Relaxed structures from a DFT study of perovskite SrZrO3 with 1 Zn for Zr and 2 Nb for Zr in 8 formula units; lowest arrangement found, stress-free

They can include metastable forms, forms that only their symmetry keeps from distorting, and reference structures, such as a clean host or a free molecule. Many lattices were held, and may come from another functional. Learned potentials proposed many of the starting structures, and made any amorphous part.

A crystal, started in the perovskite structure (Nb2Sr8ZnZr5O24), relaxed in PBEsol with the lattice free:
{"group": "P-1", "cell": {"a": 8.089, "b": 8.106, "c": 8.125, "alpha": 89.96, "beta": 89.64, "gamma": 89.93}, "sites": [["Nb", "1e", 0.5, 0.5, 0], ["Nb", "1f", 0.5, 0, 0.5], ["O", "2i", 0.0213, 0.7517, 0.447], ["O", "2i", 0.0293, 0.5466, 0.7517], ["O", "2i", 0.0355, 0.9505, 0.749], ["O", "2i", 0.0544, 0.251, 0.9658], ["O", "2i", 0.2512, 0.4713, 0.4717], ["O", "2i", 0.2522, 0.9544, 0.0392], ["O", "2i", 0.2565, 0.0309, 0.4646], ["O", "2i", 0.2567, 0.5406, 0.0305], ["O", "2i", 0.4633, 0.0281, 0.7446], ["O", "2i", 0.4675, 0.2553, 0.0354], ["O", "2i", 0.4682, 0.7633, 0.5208], ["O", "2i", 0.4697, 0.4716, 0.7643], ["Sr", "2i", 0.2372, 0.2567, 0.246], ["Sr", "2i", 0.2488, 0.26, 0.7244], ["Sr", "2i", 0.2686, 0.7423, 0.7568], ["Sr", "2i", 0.2748, 0.7385, 0.2705], ["Zn", "1h", 0.5, 0.5, 0.5], ["Zr", "1a", 0, 0, 0], ["Zr", "1b", 0, 0, 0.5], ["Zr", "1c", 0, 0.5, 0], ["Zr", "1d", 0.5, 0, 0], ["Zr", "1g", 0, 0.5, 0.5]]}

A crystal, started in the perovskite structure (Nb2Sr8ZnZr5O24), relaxed in r2SCAN+rVV10 with the lattice free:
{"group": "P-1", "cell": {"a": 8.107, "b": 8.126, "c": 8.139, "alpha": 89.98, "beta": 89.81, "gamma": 89.95}, "sites": [["Nb", "1e", 0.5, 0.5, 0], ["Nb", "1f", 0.5, 0, 0.5], ["O", "2i", 0.0194, 0.7517, 0.4482], ["O", "2i", 0.0263, 0.5464, 0.7518], ["O", "2i", 0.0354, 0.9511, 0.7489], ["O", "2i", 0.0526, 0.251, 0.9649], ["O", "2i", 0.2515, 0.4744, 0.4747], ["O", "2i", 0.2524, 0.9558, 0.0395], ["O", "2i", 0.2568, 0.0276, 0.4643], ["O", "2i", 0.257, 0.5402, 0.0277], ["O", "2i", 0.4629, 0.0252, 0.7445], ["O", "2i", 0.4665, 0.2555, 0.0315], ["O", "2i", 0.4721, 0.7631, 0.5191], ["O", "2i", 0.4726, 0.4748, 0.7638], ["Sr", "2i", 0.2401, 0.2572, 0.2478], ["Sr", "2i", 0.2507, 0.2603, 0.7263], ["Sr", "2i", 0.2678, 0.7415, 0.7537], ["Sr", "2i", 0.2724, 0.7387, 0.2694], ["Zn", "1h", 0.5, 0.5, 0.5], ["Zr", "1a", 0, 0, 0], ["Zr", "1b", 0, 0, 0.5], ["Zr", "1c", 0, 0.5, 0], ["Zr", "1d", 0.5, 0, 0], ["Zr", "1g", 0, 0.5, 0.5]]}

A crystal, started in the perovskite structure (Nb2Sr8ZnZr5O24), relaxed in LDA with the lattice free:
{"group": "P-1", "cell": {"a": 8.021, "b": 8.032, "c": 8.051, "alpha": 89.96, "beta": 89.61, "gamma": 89.92}, "sites": [["Nb", "1e", 0.5, 0.5, 0], ["Nb", "1f", 0.5, 0, 0.5], ["O", "2i", 0.0208, 0.7516, 0.4442], ["O", "2i", 0.03, 0.5489, 0.7516], ["O", "2i", 0.0368, 0.9481, 0.749], ["O", "2i", 0.0576, 0.2509, 0.9651], ["O", "2i", 0.2519, 0.4713, 0.4709], ["O", "2i", 0.2521, 0.9521, 0.0411], ["O", "2i", 0.2565, 0.0307, 0.4627], ["O", "2i", 0.2566, 0.5426, 0.031], ["O", "2i", 0.4612, 0.0284, 0.7447], ["O", "2i", 0.466, 0.2553, 0.0362], ["O", "2i", 0.4687, 0.7621, 0.521], ["O", "2i", 0.4692, 0.4714, 0.7632], ["Sr", "2i", 0.236, 0.2566, 0.2455], ["Sr", "2i", 0.2492, 0.2603, 0.7232], ["Sr", "2i", 0.2701, 0.7421, 0.7577], ["Sr", "2i", 0.2758, 0.7381, 0.2717], ["Zn", "1h", 0.5, 0.5, 0.5], ["Zr", "1a", 0, 0, 0], ["Zr", "1b", 0, 0, 0.5], ["Zr", "1c", 0, 0.5, 0], ["Zr", "1d", 0.5, 0, 0], ["Zr", "1g", 0, 0.5, 0.5]]}
